Calculated properties

crystal	symmetry	case	method	cell length c [angstrom]	ρ [g/cm^3]	mean NN distance [angstrom]	shortest bond length from Ag to its first coordination sphere [angstrom]	longest Ag bond length in the first coordination shell [angstrom]	strain perpendicular to the (100) plane [%]
Ag2MgSiTe4	I-42m	-1% (100) biaxial strain	HSE	12.57	5.181	2.628	2.777	2.780	1.284